At the PET-OMat-S (machine-learned potential) level, kalsilite (KAlSiO4) (space group P63) (+2% biaxial strain in the (0001) plane) shows a strain energy Es of 4.299 meV per atom and an average in-plane stress (σxx + σyy)/2 (tensile > 0) of 2.224 GPa.

At the MACE-MPA-0 (machine-learned potential) level, yavapaiite-type BaSnP2O8 (uniaxially strained by -1.5% along [010]) shows a strain energy Es of 1.500 meV per atom and an axial stress under uniaxial loading (tensile positive) of -2.138 GPa.

According to PBE, Ba2OI2 (space group Cmmm) (uniaxially strained by -2% along [010]) has a strain energy Es of 1.127 meV per atom and an axial stress under uniaxial loading (tensile positive) of -0.471 GPa.

According to LDA, cubic CsO4Cl (space group F-43m) (uniaxially strained by -0.5% along [110]) has a strain energy Es of 0.035 meV per atom and an axial stress under uniaxial loading (tensile positive) of -0.087 GPa.

At the PBEsol level, Li8SnO6 (space group R-3) (-2% biaxial strain in the (10-10) plane) shows a strain energy Es of 5.080 meV per atom and an average in-plane stress (σxx + σyy)/2 (tensile > 0) of -4.252 GPa.

At the MEAM (force field) level, FePt3 (space group P4/mmm) (uniaxially strained by +0.8% along [001]) shows a strain energy Es of 0.389 meV per atom and an axial stress under uniaxial loading (tensile positive) of 1.113 GPa.

According to GFN1-xTB (tight binding), ordered Hf0.25Ti0.75O2 (space group Pmmm) (uniaxially strained by +1.6% along [010]) has a strain energy Es of 1.941 meV per atom and an axial stress under uniaxial loading (tensile positive) of 3.934 GPa.

According to rigid-ion Morse (force field), Si2GeO6 (space group C222) (biaxially strained by +2.4% in the (100) plane, cell otherwise fixed) has a strain energy Es of 15.10 meV per atom and an average in-plane stress (σxx + σyy)/2 (tensile > 0) of 6.512 GPa.

According to PBE, CdZn2O3 (space group Cmc2_1) (+1% biaxial strain parallel to (001)) has a strain energy Es of 1.251 meV per atom and an average in-plane stress (σxx + σyy)/2 (tensile > 0) of 1.637 GPa.

According to PBEsol, LuYO3 (space group P3m1) (+1% biaxial strain parallel to (0001)) has a strain energy Es of 2.304 meV per atom and an average in-plane stress (σxx + σyy)/2 (tensile > 0) of 3.022 GPa.

According to PET-OMAD-S (machine-learned potential), TaWMo6 (space group Pm) (+0.5% biaxial strain parallel to (001)) has a strain energy Es of 0.827 meV per atom and an average in-plane stress (σxx + σyy)/2 (tensile > 0) of 1.725 GPa.

According to PET-OMat-S (machine-learned potential), Ta5NbN6 (space group Cm) (uniaxially strained by -1% along [010]) has a strain energy Es of 2.104 meV per atom and an axial stress under uniaxial loading (tensile positive) of -5.764 GPa.

At the PBEsol level, CdZnC4N4S4 (space group I-4) (+1.2% biaxial strain parallel to (001)) shows a strain energy Es of 0.299 meV per atom and an average in-plane stress (σxx + σyy)/2 (tensile > 0) of 0.208 GPa.

According to PBE, rutile titanium dioxide (space group P4_2/mnm) (biaxially strained by +2.4% in the (001) plane, cell otherwise fixed) has a strain energy Es of 14.74 meV per atom and an average in-plane stress (σxx + σyy)/2 (tensile > 0) of 8.674 GPa.

According to CHGNet 0.3.0 (machine-learned potential), Ga3AsP2O12 (space group C2) (+0.8% biaxial strain in the (001) plane) has a strain energy Es of 0.179 meV per atom and an average in-plane stress (σxx + σyy)/2 (tensile > 0) of 0.226 GPa.

At the PBE level, Bi4PO4Cl (space group C2/m) (biaxially strained by -3% in the (001) plane, cell otherwise fixed) shows a strain energy Es of 19.14 meV per atom and an average in-plane stress (σxx + σyy)/2 (tensile > 0) of -5.338 GPa.

According to PBEsol, InGa4Sb5 (space group R3m) (-1.5% uniaxial strain along [0001], other dimensions held) has a strain energy Es of 2.194 meV per atom and an axial stress under uniaxial loading (tensile positive) of -1.443 GPa.

According to PET-OMat-S (machine-learned potential), CuNiSe2 (space group P3m1) (-1% biaxial strain in the (0001) plane) has a strain energy Es of 1.711 meV per atom and an average in-plane stress (σxx + σyy)/2 (tensile > 0) of -1.453 GPa.

At the PBE level, LaBiAl2O6 (space group R32) (-1.5% biaxial strain parallel to (0001)) shows a strain energy Es of 7.006 meV per atom and an average in-plane stress (σxx + σyy)/2 (tensile > 0) of -6.546 GPa.

At the PBE level, IrCo3Si4 (space group R3) (uniaxially strained by -1% along [0001]) shows a strain energy Es of 1.098 meV per atom and an axial stress under uniaxial loading (tensile positive) of -3.009 GPa.

At the rigid-ion Morse (force field) level, TiGeO4 (space group Cmmm) (biaxially strained by +2% in the (100) plane, cell otherwise fixed) shows a strain energy Es of 14.49 meV per atom and an average in-plane stress (σxx + σyy)/2 (tensile > 0) of 11.12 GPa.

According to PET-MAD-S 1.6 (machine-learned potential), Mo6C5 (space group C2/m) (+1.6% biaxial strain in the (001) plane) has a strain energy Es of 6.707 meV per atom and an average in-plane stress (σxx + σyy)/2 (tensile > 0) of 5.774 GPa.

At the PBEsol level, β-germanium nitride (biaxially strained by +3% in the (0001) plane, cell otherwise fixed) shows a strain energy Es of 29.59 meV per atom and an average in-plane stress (σxx + σyy)/2 (tensile > 0) of 12.01 GPa.

At the MACE-MPA-0 (machine-learned potential) level, coesite (silica) (-4.5% biaxial strain parallel to (001)) shows a strain energy Es of 33.91 meV per atom and an average in-plane stress (σxx + σyy)/2 (tensile > 0) of -10.77 GPa.